Calculated properties

HgIn4Te3 (space group P2/c) was studied in r2SCAN+rVV10, where its crystallographic density D_x equals 7.40 g/cc, its E_hull (compound itself excluded from the hull) equals 42 meV/atom, its E_coh per atom equals 2.65 eV/atom and its N(E_F) equals 0.31 per eV per atom.

Experiment gives Cu2CdSiS4 (Pmn21) a density of 4.27 g/cm³ (orthorhombic, X-ray density). Within r2SCAN, wurtzite-stannite Cu2CdSiS4 is found to have a crystallographic density D_x of 4.30 g/cc, an E_hull (compound itself excluded from the hull) of -17 meV/atom and an E_coh per atom of 3.81 eV/atom.

Within r2SCAN, Ti3VB4CO (space group R3m) is found to have a crystallographic density D_x of 4.98 g/cc, an E_hull (compound itself excluded from the hull) of 74 meV/atom, an E_coh per atom of 6.70 eV/atom and a N(E_F) of 0.29 per eV per atom.

In experiments on AgI (iodargyrite, P63mc), the density is 5.69 g/cm³ (measured specific gravity). Within optB86b-vdW, silver(I) iodide (space group P63mc) is found to have a crystallographic density D_x of 6.15 g/cc and an E_hull (compound itself excluded from the hull) of -71 meV/atom.

HfTa7Ge8As7Se (space group P4mm) was studied in r2SCAN, where its crystallographic density D_x equals 10.60 g/cc, its E_hull (compound itself excluded from the hull) equals 44 meV/atom, its E_coh per atom equals 5.28 eV/atom and its N(E_F) equals 0.25 per eV per atom.

Within r2SCAN+rVV10, AgBi2I7 (space group P-1) is found to have a crystallographic density D_x of 5.80 g/cc and an E_coh per atom of 2.27 eV/atom.

MnVSiO4 (space group Imma) was studied in r2SCAN+U, where its crystallographic density D_x equals 4.59 g/cc and its E_hull (compound itself excluded from the hull) equals 27 meV/atom.

Ag3SnGe3SiP6 (space group I222) was studied in r2SCAN+rVV10, where its crystallographic density D_x equals 5.16 g/cc, its E_hull (compound itself excluded from the hull) equals 35 meV/atom and its E_coh per atom equals 3.72 eV/atom.

Within r2SCAN+U, LaCu3FeHfTi2O12 (space group P-1) is found to have a crystallographic density D_x of 6.57 g/cc and an E_hull (compound itself excluded from the hull) of 39 meV/atom.

Experiment gives TlSbS2 (P-1) a density of 5.79 g/cm³ (weissbergite). triclinic thallium antimony sulfide was studied in r2SCAN, where its crystallographic density D_x equals 5.79 g/cc, its E_hull (compound itself excluded from the hull) equals -28 meV/atom and its E_coh per atom equals 3.05 eV/atom.

In the lab, Y2SiO5 (phase not stated) shows a density of 4.49 g/cm³. YSO (space group Pnma) was studied in r2SCAN, where its crystallographic density D_x equals 4.80 g/cc and its E_coh per atom equals 6.96 eV/atom.

ScGa (space group Cmcm) was studied in r2SCAN, where its crystallographic density D_x equals 4.78 g/cc, its E_hull (compound itself excluded from the hull) equals -35 meV/atom, its E_coh per atom equals 4.12 eV/atom and its N(E_F) equals 0.65 per eV per atom.

Within r2SCAN, ZnSc8Ti9N18 (space group P-31m) is found to have a crystallographic density D_x of 4.99 g/cc, an E_hull (compound itself excluded from the hull) of 28 meV/atom, an E_coh per atom of 6.44 eV/atom and a N(E_F) of 0.28 per eV per atom.

Li3Ho4F15 (space group Pmma) was studied in r2SCAN, where its crystallographic density D_x equals 5.61 g/cc and its E_hull (compound itself excluded from the hull) equals 70 meV/atom.

Within r2SCAN+rVV10, Be2SiS4 (space group I-4) is found to have a crystallographic density D_x of 2.47 g/cc, an E_hull (compound itself excluded from the hull) of 44 meV/atom and an E_coh per atom of 4.54 eV/atom.

Within vdW-DF3-opt2, KTa2RuTe3 (space group Pm) is found to have a crystallographic density D_x of 7.91 g/cc, an E_hull (compound itself excluded from the hull) of 51 meV/atom and a N(E_F) of 0.53 per eV per atom.

Within r2SCAN, Li2PtGe2 (space group R-3m) is found to have a crystallographic density D_x of 8.23 g/cc, an E_hull (compound itself excluded from the hull) of 49 meV/atom, an E_coh per atom of 3.80 eV/atom and a N(E_F) of 0.24 per eV per atom.

ZnGa4P4S (space group Imm2) was studied in r2SCAN+rVV10, where its crystallographic density D_x equals 4.16 g/cc, its E_hull (compound itself excluded from the hull) equals 26 meV/atom and its E_coh per atom equals 3.69 eV/atom.

Na9Cr5O10 (space group P-3m1) was studied in r2SCAN, where its crystallographic density D_x equals 3.38 g/cc, its E_hull (compound itself excluded from the hull) equals 70 meV/atom, its E_coh per atom equals 4.15 eV/atom and its N(E_F) equals 0.06 per eV per atom.

Within r2SCAN, Zr2O3S (space group P4/nmm) is found to have a crystallographic density D_x of 5.87 g/cc, an E_hull (compound itself excluded from the hull) of 42 meV/atom and an E_coh per atom of 7.04 eV/atom.

NaBeB4 (space group Cmcm) was studied in rev-vdW-DF2, where its crystallographic density D_x equals 2.20 g/cc, its E_hull (compound itself excluded from the hull) equals 187 meV/atom and its N(E_F) equals 0.18 per eV per atom.

Sr2AgHg2V3O12 (space group I41/acd) was studied in r2SCAN, where its crystallographic density D_x equals 6.06 g/cc, its E_hull (compound itself excluded from the hull) equals 33 meV/atom and its E_coh per atom equals 4.96 eV/atom.

In experiments on Bi2Te3 (tellurobismuthite, R-3m), the density is 7.815 g/cm³. bismuth(III) telluride (space group R-3m) was studied in vdW-DF-cx, where its crystallographic density D_x equals 7.71 g/cc and its E_hull (compound itself excluded from the hull) equals 16 meV/atom.

Within r2SCAN+rVV10, Rb2PdSnTe4 (space group I4/mcm) is found to have a crystallographic density D_x of 5.37 g/cc, an E_hull (compound itself excluded from the hull) of 31 meV/atom and an E_coh per atom of 3.16 eV/atom.

Within r2SCAN, BiSb3 (space group P2/m) is found to have a crystallographic density D_x of 7.19 g/cc, an E_hull (compound itself excluded from the hull) of 14 meV/atom, an E_coh per atom of 2.47 eV/atom and a N(E_F) of 0.079 per eV per atom.

Within r2SCAN, AlB2P2N (space group P3m1) is found to have a crystallographic density D_x of 3.02 g/cc and an E_coh per atom of 5.38 eV/atom.

Within r2SCAN, CoNiSi4 (space group R-3m) is found to have a crystallographic density D_x of 5.03 g/cc, an E_hull (compound itself excluded from the hull) of -25 meV/atom, an E_coh per atom of 5.10 eV/atom and a N(E_F) of 0.17 per eV per atom.

Within r2SCAN, Pt2IrTeSe5 (space group Pnma) is found to have a crystallographic density D_x of 8.64 g/cc, an E_hull (compound itself excluded from the hull) of 20 meV/atom and an E_coh per atom of 4.13 eV/atom.

Within r2SCAN, Fe3Rh (space group Pm-3n) is found to have a crystallographic density D_x of 8.83 g/cc, an E_hull (compound itself excluded from the hull) of 87 meV/atom, an E_coh per atom of 4.93 eV/atom and a N(E_F) of 0.49 per eV per atom.

Measurements on Sb2Se3 (Pnma) find a cohesive energy of 2.82 eV per atom (heats of formation). Measurements on Sb2Se3 (orthorhombic, Pnma) find a density of 5.81 g/cm³ (298 K). Sb2Se3 (space group P-3m1) was studied in r2SCAN+rVV10, where its crystallographic density D_x equals 5.77 g/cc and its E_coh per atom equals 3.01 eV/atom.

Within rev-vdW-DF2, LiCu2Bi8As (space group P3m1) is found to have a crystallographic density D_x of 8.86 g/cc, an E_hull (compound itself excluded from the hull) of 114 meV/atom and a N(E_F) of 0.204 per eV per atom.

W9N (space group Amm2) was studied in r2SCAN, where its crystallographic density D_x equals 18.73 g/cc, its E_hull (compound itself excluded from the hull) equals 67 meV/atom, its E_coh per atom equals 7.68 eV/atom and its N(E_F) equals 0.46 per eV per atom.